Calculated properties

* Ca2O2F2 [No. 194]: r2SCAN+rVV10 shear modulus μ 37 GPa, E 97 GPa
* Mg2Sc3SbS8 [R-3m], start: r²SCAN, carriers: holes: G0W0 from r2SCAN, with spin-orbit coupling where it matters, averaged at 300 K, over all directions average effective mass of holes in one-shot GW 0.69 m0
* V3O3Cl2F [No. 87]: r2SCAN+U (remark: the magnetic order is undecided) largest local moment 1.53 μB, saturation magnetic polarisation Js 0.15 T, lowest energy among non-FM spin configurations, referenced to FM -1 meV per magnetic atom
* AgBa2Li3Te4 [No. 26]: r²SCAN average volume per atom 29.7 Å3/atom
* Al3Cu2 [No. 164]: r²SCAN shear modulus μ 65.3 GPa, E 165 GPa
* BeThSbN [No. 129]: r²SCAN shear modulus μ 36.9 GPa, E 95.7 GPa
* V3IrO8 [No. 47]: r2SCAN+U (remark: the magnetic order is undecided) largest local moment 0.92 μB, saturation magnetic polarisation Js 0.31 T, absolute spin polarisation at the Fermi level 7 %, lowest energy among non-FM spin configurations, referenced to FM 4 meV per magnetic atom
* VAl2S4 [No. 164], temperature: 300: Boltzmann equation in r2SCAN+rVV10 (remark: without scattering by spins) mean phonon thermal conductivity κph at 300 K calculated using r2SCAN with van der Waals corrections 22.3 W/m-K, 300 K lattice thermal conductivity (LTC) in the lowest-κ direction from r2SCAN Boltzmann transport calculations 2.39 W/m-K, κL,max/κL,min at 300 K (r2SCAN, BTE) 13.50
* Fe2LiF7 [No. 14]: r2SCAN+U volumetric mass density 3.66 g/cm^3, energy relative to competing phases 5 meV atom⁻¹
* CuNi4Ti4ScSi5 [No. 160], temperature: 300: Boltzmann equation in PET-MAD, on a structure that the potential relaxed and DFT didn't average κL at 300 K (MLIP, BTE) 17.71 W/m-K, lattice thermal conductivity along the most conductive direction at 300 K from the Boltzmann transport equation with a machine-learned potential 20.42 W/m-K, LTC in the most thermally resistive direction at 300 K from the phonon Boltzmann equation with MLIP force constants 12.29 W/m-K, κL,max/κL,min at 300 K (MLIP, BTE) 1.66, orientation-averaged phonon thermal conductivity at 300 K excluding phonon-isotope scattering (BTE with MLIP force constants) 18.56 W/m-K, MLIP-BTE average phonon linewidth normalized by frequency at 300 K 0.48 %
* BiAsO3 [P21/m]: HSE net spin moment 0.00 μB per atom
* antimony monofluoride [No. 166]: vdW-DF-cx enthalpy of formation -1.32 eV per atom
* PtZn2O4 [No. 65]: r²SCAN B0 132 GPa
* HgSrO2 [No. 166]: r²SCAN temperature derivative of the energy gap near 300 K at constant lattice parameters, from r2SCAN lattice dynamics -0.923 meV/K
* rocksaline MoMgN2: HSE theoretical VBM–CBM gap 1.26 eV
* Be2Ta4C5 [No. 164]: r²SCAN theoretical VBM–CBM gap 0.00 eV
* CaPd3O4 [Pm-3n]: Meep, on r2SCAN wire-grid PER at 193 nm 25.7 dB, wire grid polarizer transmission (193 nm) 28 %
* tin(II) oxide [No. 19]: HSE theoretical smallest valence-to-conduction band separation at the same k-point 1.25 eV; vs experiment: SnO (P4/nmm): smallest direct gap = 2.5 eV
* Zn5HgTl4Te8 [No. 5]: HSE theoretical smallest valence-to-conduction band separation at the same k-point 1.73 eV
* AlZr5Si2N [No. 15], spin-orbit: if heavy: r²SCAN ρph(300 K) along the best-conducting direction (r2SCAN, SOC-corrected where applicable) 92.08 μΩ-cm, ratio of worst-direction to best-direction resistivity in r2SCAN, after any SOC correction 1.77, r2SCAN Ziman electron-phonon resistivity at 77 K, SOC-corrected where applicable 17.95 μΩ-cm, temperature coefficient of the phonon-limited resistivity at 300 K (r2SCAN, with any spin-orbit correction) 0.369 % per K, τ_Drude (300 K, r2SCAN, SOC-corrected where applicable) 8.9 fs, r2SCAN plasma energy including any spin-orbit correction 2.18 eV
* HfGa3ZnN5 [No. 160]: r2SCAN+rVV10 net spin moment 0.00 μB per atom
* W3Zr3Y6N16 [No. 6]: r²SCAN enthalpy of formation -1.54 eV per atom
* Ga4SiTe4 [No. 82]: HSEsol ε_inf 9.89, lowest optical phonon frequency at Γ 69 1/cm, ω_max(Γ) with LO–TO splitting 390 1/cm
* AlNiPrCaO6 [No. 146]: r²SCAN enthalpy of formation -2.70 eV per atom